Calculated properties

dehydrated amorphous SiO₂ with 1.4 free OH groups per nm² and strained, exposed Si atoms, reaction PH3 → PH2* + H* (opening one of the surface's Si-O bonds), 1.45 nm² cell, gas at 10 Pa | transition-state theory on optB88-vdW//r2SCAN+rVV10 (remark: r2SCAN+rVV10 missed its lab check on sticking probabilities; one patch of a glass that a learned potential made; the slab has a lower form; with estimated vibrations) | log k (base 10, k in s⁻¹) for the surface reaction from the adsorbed state at 250 °C 1.7